Computed values

amorphous Ga-Zn-O (Ga:Zn = 1:5) containing one interstitial O2 molecule (at a site beside a void where it rests at charge 0 as a triplet O2 molecule, with O bonded to Zn at 2.29 Å, and O bonded to Zn at 2.44 Å, Fermi level at the conduction band minimum, against O2 gas) was studied in HSE06 (relaxed in HSE06) (remark: a learned potential made the glass; not checked against measurements, and a related check on crystals missed; without dispersion; one site in one model; includes a lasting rearrangement of the glass), where its energy required to form the defect in charge state -2 equals -0.26 eV. Within B3LYP-D4/C-PCM, the fourth transition state in the aqueous cleavage of the Al-O bond of Al(OH)2(H2O)-OSi(OH)3 (a cluster model of a silicate of Al) by HF2⁻ with NH4⁺ (3 further explicit waters, etchant at 1 mol/L, its parts already together, a path on which the metal first binds the new group; at this point: Al-O breaks) is found to have an aluminum–oxygen separation along the bond to the leaving group of 2.584 Å and a modulus of the imaginary frequency ω_i of 68 cm^-1. Within rev-vdW-DF2, the reaction TiCpCl3* → Ti(cyclo[CCHCHCHCH])Cl3* + H* on Si-terminated C54-TiSi2(111) precovered with 7.3 CH3 per nm² (in-plane cell area 1.36 nm²) (remark: the surface itself rearranges; counts from the reactant's rearranged layer; the top may be too high, as its layer is in a higher form than the reactant's; may include a further rebuilding of the surface) is found to have a d_TS(C-H), breaking bond of 1.62 Å, a magnitude of the imaginary frequency at the transition state in the rigid-slab approximation of 872 cm^-1, a q_ads(TS), net Bader charge of -0.79 e and a zero-point energy correction to the forward activation energy of -0.18 eV. Within HSE06 (relaxed in HSE06), an O vacancy in amorphous In-Ga oxide (In:Ga = 1:2) (mean over sites) (remark: a learned potential made the glass; not checked against measurements; the RPA puts such levels lower in energy; some of its traps are shallow in r2SCAN, and may ionise in a larger cell) is found to have a (+2/0) level's depth below the conduction band minimum of 0.09 eV, an energy separation E_C − E_T for the +2/0 transition, each charge state having made any downhill hop of -0.07 eV and a +2/0 transition level below the conduction band, with both charges kept at one site of 0.26 eV. Within transition-state theory on optB88-vdW//r2SCAN+rVV10, tris(dimethylamino)silane adsorbed on a full inhibitor layer of (dimethylamino)trimethylsilane (bound by SiMe3(NMe2) → SiC5H14N* + ½ H2; 2.0 per nm²) on clean (110) facet of W (A = 1.48 nm² per cell) (remark: not checked against measurements; with estimated vibrations) is found to have a log10 of the molecular desorption rate constant in s⁻¹ at 150 °C of 9.4, a log10 of the molecular desorption rate constant in s⁻¹ at 250 °C of 11.1 and a log10 of the molecular desorption rate constant in s⁻¹ at 350 °C of 12.2. *CH2CHCH → *CHCHCH + *H over Cu(111) was studied in optB88-vdW//rev-vdW-DF2 (remark: not checked against measurements), where its reaction energy E_rxn, non-interacting separate adsorbates equals 0.48 eV. Within HSE06-D3(BJ)//r2SCAN+rVV10, the etch step (*Si)(*SiH)SiF2 + HCl(g) → (*Si)SiClF2 + *SiH2 (HCl breaking the Si-Si chain bond; once the site has reacted with 1 HF) on H-Si(110) surface with each top Si atom singly terminated (simulation cell of 1.25 nm²) (remark: r2SCAN+rVV10 missed its lab check on barriers) is found to have an activation barrier relative to the adsorbed reactants of 1.44 eV, a transition-state energy relative to the separated reactants of 1.21 eV and a reverse activation energy of 1.21 eV. Within RPBE//r2SCAN+rVV10, the reaction Al(hfac)* + 2 F* → Al vacancy + AlF2(hfac)(g) at a top Al atom (originally bonded to 5 F) on α-AlF3(11-20) (1.39 nm² cell) (remark: not checked against measurements) is found to have a desorption energy of the etching product of 1.62 eV. Within PBE0-D3(BJ), the gas-phase reaction cyclo[C(CH3)CH2CH2CH2CH] → cyclo[C(CH3)CHCH2CHCH] + H2 (remark: the same calculation in ωB97M-V missed its lab check on main-group barriers) is found to have a ΔH‡_298 (single step) of 233.8 kJ/mol and an activation entropy of an individual reaction step at 298 K and 1 bar of -6 J/(mol K). The mean spectrum of 8 random O atoms in amorphous 1:3:2 indium-gallium-zinc oxide (quenched sample no. 1, free of defects, convolved with a 1 eV broadening function, energies calibrated on the observed peak of ZnO) was studied in r2SCAN with half a core hole (remark: not checked against measurements; a learned potential made the glass), where its O K-edge absorption cross section at the 1st of 2 peaks equals 1.09 Mb and its maximum cross-section σ_max of O K-edge absorption peak 2 of 2 equals 0.76 Mb. A Zn monovacancy in wurtzite ZnO (charge 0, spin 1, about Cs symmetry, nucleus: Zn with 4 O at 1.94 to 2.00 Å, 2.0 Å from the atom with the most spin, mean of 2 alike, the higher in isotropic coupling's size of 2 such) was studied in PBEsol on HSE06 geometries, where its ⁶⁷Zn quadrupolar coupling constant C_Q equals 11.2 MHz and its spin density integrated over the atom's Voronoi cell equals 0.016 electrons. Within r2SCAN+rVV10, the etch step (*O)3Si(CH3) + H2O(g) → (*O)2Si(CH3)(OH) + *OH (H2O breaking the Si-O back bond) on hydroxylated (101) face of α-cristobalite (SiO2) bearing 4.9 Q³ silanols per nm² (simulation cell of 1.63 nm²) (remark: not checked against measurements) is found to have an E_ads = E(surface + reactant) − E(surface) − E(reactant) of -0.61 eV, a product energy minus the sum of the isolated reactant energies of -0.11 eV and a product energy relative to the separated reactants at the best site found of -0.19 eV. Within DD-RSH-CAM, W at an interstitial site in CuAu-ordered GaAlAs2 [P-4m2] (atomically ordered alloy) (remark: a lower state may be missing; this method missed its lab check on levels) is found to have an emission linewidth at room temperature for electron capture by the +1 charge state of 0.22 eV. A neutral Sn atom on Si's site in Si(110) covered with adsorbed hydrogen (in-plane supercell area of 1.25 nm²) was studied in r2SCAN+rVV10 (remark: its k-points omit Γ, so the gap may be too wide), where its highest occupied level of the slab (with Sn in the top atomic layer, relative to vacuum) equals -5.03 eV, its lowest unoccupied level of the slab (with Sn in the top atomic layer, relative to vacuum) equals -3.53 eV, its highest occupied level of the slab (with Sn in the second atomic layer, relative to vacuum) equals -5.00 eV and its lowest unoccupied level of the slab (with Sn in the second atomic layer, relative to vacuum) equals -3.50 eV. Hf0.5Zr0.5O2, tetragonal, S.G. P42/nmc, 6.25% of cation sites occupied by Ti (fully relaxed Hf15Zr15Ti2O64 supercell, one special quasi-random structure) was studied in r2SCAN+rVV10 (remark: the cell is held, and may deform if free), where its effective polar phonon frequency ω_eff equals 173 cm^-1. An inhibitor layer of bis(dimethylamino)dimethylsilane (bound by SiMe2(NMe2)2 + H* → SiC4H12N* + C2H7N) on amorphous TiO2 surface with an OH density of 4.1 nm⁻² (A = 1.46 nm² per cell) was studied in rev-vdW-DF2//r2SCAN+rVV10 (remark: r2SCAN+rVV10 missed its lab check on layers' densities and losses; one patch of a glass that a learned potential made), where its saturation density of molecules, until sites are exhausted or further molecules bind over 0.6 eV more weakly than the first equals 2.0 molecules per nm². Within PBEsol + Landauer transport, the Σ11 (110)/(-7 -7 12)[1-10] asymmetric tilt grain boundary in bcc Mo (remark: the same calculation in r2SCAN missed its lab check) is found to have a specific resistance of 1.00 fΩ m², a mean reflection coefficient for electrons arriving from the (110) grain of 54.1 %, a mean reflection coefficient for electrons arriving from the (-7 -7 12) grain of 55.8 % and a specific Landauer conductance (per unit area) of 0.5491 ×10¹⁵ S/m². the reaction of adsorbed Al(CH3)3Cl with adsorbed RuCl3 to form adsorbed Al(CH3)2Cl and Ru(CH3)Cl3 on Ru(0001) was studied in harmonic transition-state theory on r2SCAN+rVV10//rev-vdW-DF2 (remark: the same calculation in rev-vdW-DF2 missed its lab check on barriers; the barrier may be far too high, as the path may not begin at the reactant's lowest pose; the path may not begin at the reactant's pose; only an estimate, as no saddle converged), where its log10 of the reverse rate constant in s⁻¹ at 300 °C, per site at unit coverages equals -0.3. oxygen-deficient La-doped rutile TiO2 (2 Ti-site La and 1 O vacancy in 8 f.u.) ((110) epilayer, 0% biaxial strain, most stable atomic arrangement identified, sp. gr. P1) was studied in r2SCAN+rVV10 (remark: not checked against measurements; the rutile cell is partly reconstructed; for one orientation of the dopants), where its effective number of nearest neighbors around La equals 5.9, its largest La displacement magnitude u_max from ideal positions equals 0.79 Å and its largest O displacement magnitude u_max from ideal positions equals 0.77 Å. The reaction butanal → C4H8O* (in which the surface's Si-N bond parts) on amorphous Si3N4 with 4.3 NH2 and 4.3 NH per nm² (1.16 nm² cell) was studied in r2SCAN+rVV10 (remark: not checked against measurements; its edge-sharing tetrahedra may be unusually reactive; one patch of a glass that a learned potential made; the slab has a lower form), where its reaction energy with the products still adsorbed, referenced to the separated reactants equals -1.63 eV. Within r2SCAN+rVV10//rev-vdW-DF2, the reaction AlH(N(CH3)3)* → Al(N(CH3)3)* + H* on Ir(111) (remark: the same calculation in rev-vdW-DF2 missed its lab check; a bond is so stretched that an adsorbate may be little more than its pieces) is found to have an E_TS − E_IS, with the adsorbed reactant as initial state of 0.17 eV. Ag in place of one Co atom 4.1 Å below the Al/Co-terminated CoAl(110) surface was studied in r2SCAN+rVV10 on rescaled rev-vdW-DF2 geometries (remark: the same calculation in rev-vdW-DF2 missed its lab check on pure metals; the slab may have a lower magnetic state), where its incorporation energy of Ag in place of Co with respect to crystalline Ag and ferromagnetic crystalline Co equals 2.12 eV. An inhibitor layer of bis(dimethylamino)dimethylsilane (bound by SiMe2(NMe2)2 + 2 H* → SiC4H13N* + C2H7N) on amorphous WO3 with 4.1 OH per nm² (a model of tungsten's native oxide) (1.46 nm² cell, 0.7 molecules per nm²) was studied in r2SCAN+rVV10 (remark: one patch of a glass that a learned potential made; the first product reacted further), where its slab highest occupied molecular orbital (HOMO) energy, E − E_vac equals -6.81 eV and its conduction band minimum of the slab relative to vacuum equals -4.10 eV. K incorporated on the W sublattice in 2H-WS2 [P6_3/mmc] was studied in r2SCAN+rVV10 with HSE06 band edges (remark: not converged with the cell's size; a lower state may be missing), where its zero-phonon energy for hole capture at a centre of charge -2 equals 0.83 eV, its structural relaxation energy after a defect of charge -2 captures a hole equals 0.04 eV and its free-to-bound emission linewidth at room temperature (hole capture in charge state -2) equals 0.11 eV. the gas-phase reaction P(NEt2)3 → PH(NEt2)2 + EtN=CHMe was studied in r2SCAN-D4//PBE0-D3(BJ) (remark: not checked against measurements), where its enthalpy of reaction at 298 K equals 86.5 kJ/mol. CO2-adsorbed hydroxylated α-Al2O3 (0001) surface, 15.3 bridging OH groups/nm² (molecular adsorbate, areal density 0.73 nm⁻²) was studied in ωB97M-V//r2SCAN+rVV10 (remark: not checked against measurements), where its adsorption energy, defined as E(adsorbate/surface) − E(surface) − E(free adsorbate) equals -0.42 eV. Within LAK with a full core hole on r2SCAN geometries, an O atom (neighbours Zn at 1.89 Å (which has 4 O), Zn at 1.96 Å (4 O), In at 2.09 Å (5 O), Zn at 2.19 Å (5 O); 2.5 Å from the defect) at an O vacancy (charge +2; the missing O was bonded to 3 In and 1 Zn; nearest metals In at 2.1 Å, In at 2.4 Å, Zn at 2.5 Å, In at 2.8 Å and Zn at 3.1 Å) in amorphous In-Ga-Zn oxide (In:Ga:Zn = 2:1:1) (1 eV broadening, energy scale calibrated to ZnO's measured peak) (remark: such values missed their lab check; a learned potential made the glass; includes a lasting rearrangement of the glass) is found to have an O K-edge absorption onset at a cross section of 0.25 Mb of 531.74 eV, a centroid energy of the O K-edge absorption spectrum between 528 and 548 eV of 538.65 eV, a location of the 1st of 5 maxima in the O K-edge absorption cross-section of 534.1 eV, a photon energy of O K-edge absorption peak 2 of 5 of 537.1 eV, an O K-edge photoabsorption peak location (no. 3 of 5) of 540.8 eV and an O K-edge XANES peak energy (peak 4 of 5) of 544.6 eV. a free-standing (111) film of 5 cation layers cut from polar orthorhombic (Pca21) ZrO2 (polar axis c, with 1 × (O²⁻ added on the positive face and O²⁻ taken off on the negative face) per 46 Å² cell) was studied in r2SCAN+rVV10 (remark: not checked against measurements), where its average cation Bader charge in cation layer 1 (counted from the positive polar surface) equals 2.63 e, its average cation Bader charge in cation layer 2 (counted from the positive polar surface) equals 2.68 e, its average cation Bader charge in cation layer 3 (counted from the positive polar surface) equals 2.68 e, its average cation Bader charge in cation layer 4 (counted from the positive polar surface) equals 2.68 e and its average cation Bader charge in cation layer 5 (counted from the positive polar surface) equals 2.64 e. Within ωB97M-V//ωB97X-D3(BJ), gaseous Fe(PF3)3 (name: tris(trifluorophosphine)iron) (remark: a ground state's spin is unsure) is found to have a r_rms of the extra electron's orbital in the relaxed anion of 2.1 Å. The reaction P=O + HF → P(F)-OH of one molecule with one P=O bond in Si28B6P4O75 glass (a borophosphosilicate with Si, B and P in the atomic proportions 14:3:2) (for the bond with the lowest-energy transition state found) was studied in rev-vdW-DF2 on r2SCAN+rVV10 geometries (remark: barely checked against measurements; the glass is a bond-switching model; probably about 0.2 eV too low, to judge by coupled cluster on molecules), where its activation barrier ΔE‡ referenced to the molecule's most stable precursor state at the bond equals 0.47 eV. A Zn atom (neighbours O at 1.92, 1.96, 1.97 and 1.98 Å; nearest metal Ga at 2.87 Å; 4.61 Å from the defect) at an O vacancy (charge +1; the missing O was bonded to 3 Ga; nearest metals Ga at 1.6 Å, Ga at 1.9 Å, Ga at 2.1 Å, Zn at 3.2 Å and Ga at 3.2 Å) in amorphous ternary oxide containing gallium and zinc in a mole ratio of 2 to 1 was studied in r2SCAN (remark: a learned potential made the glass; this form is never the stable one in HSE06), where its s-orbital spin population in the atom's PAW sphere equals 0.002 electrons, its p-orbital spin population in the atom's PAW sphere equals 0.004 electrons and its d-projected spin population within the atomic PAW sphere equals 0.005 electrons. Within r2SCAN+rVV10, wz-GaN with Sc on 50% of all cation sites, ordered into alternate cation layers along c (unstrained single-domain Ga24Sc24N48 supercell) (remark: this method missed its lab check) is found to have a d33 piezoelectric coefficient of 14.7 pm/V, a d31 piezoelectric coefficient of -5.7 pm/V, a d15 piezoelectric coefficient of -5.2 pm/V and a d33,f piezo coefficient of a clamped thin film (c-axis direction) of 7.93 pm/V.